First-principles data

c-BAs, Ar(i) migration, path: the lowest for long-range travel, charge 0; DFT-PBEsol (remark: not checked against measurements); lowest principal component of the activation elastic dipole tensor, transition state minus the orientation average of the ground state (positive if the crystal expands) -3.9 eV; middle eigenvalue of ΔP = P_saddle − ⟨P_ground state⟩, with ⟨ ⟩ the average over orientations (positive for lattice expansion) -2.5 eV; largest eigenvalue of ΔPij = Pij(saddle) − ⟨Pij(ground state)⟩ averaged over orientations (positive for lattice expansion) 17.9 eV
zinc-blende InP, Ar(i) migration, path: the lowest for long-range travel, charge 0; DFT-HSE06 (remark: a rival form or path lies close; the same calculation in r2SCAN missed its lab check); lowest principal component of the activation elastic dipole tensor, transition state minus the orientation average of the ground state (positive if the crystal expands) -1.5 eV; middle eigenvalue of ΔP = P_saddle − ⟨P_ground state⟩, with ⟨ ⟩ the average over orientations (positive for lattice expansion) -0.8 eV; largest eigenvalue of ΔPij = Pij(saddle) − ⟨Pij(ground state)⟩ averaged over orientations (positive for lattice expansion) 9.4 eV
zinc-blende CdTe, B(i) migration, path: the lowest for long-range travel, charge +3; DD-r²SCAN (remark: not checked against measurements); lowest principal component of the activation elastic dipole tensor, transition state minus the orientation average of the ground state (positive if the crystal expands) -7.7 eV; middle eigenvalue of ΔP = P_saddle − ⟨P_ground state⟩, with ⟨ ⟩ the average over orientations (positive for lattice expansion) -6.1 eV; largest eigenvalue of ΔPij = Pij(saddle) − ⟨Pij(ground state)⟩ averaged over orientations (positive for lattice expansion) -2.0 eV
zinc-blende GaAs, Mo(i) migration, path: the lowest for long-range travel, charge +2; DFT-HSE06 (remark: a change of spin could lower the barrier; the same calculation in r2SCAN missed its lab check); lowest principal component of the activation elastic dipole tensor, transition state minus the orientation average of the ground state (positive if the crystal expands) 4.7 eV; middle eigenvalue of ΔP = P_saddle − ⟨P_ground state⟩, with ⟨ ⟩ the average over orientations (positive for lattice expansion) 7.9 eV; largest eigenvalue of ΔPij = Pij(saddle) − ⟨Pij(ground state)⟩ averaged over orientations (positive for lattice expansion) 8.0 eV